GGA-PBEsol run on Ti₂Nb₂MoN₅ (Cm, no. 8), +3.6% (001) biaxial strain, out-of-plane dimension fixed finished: mean nearest-neighbour (NN) spacing = 2.127 angstrom, shortest Ti–neighbor distance in the first coordination shell = 2.086 angstrom, maximum distance from Ti to its first-shell neighbors = 2.257 angstrom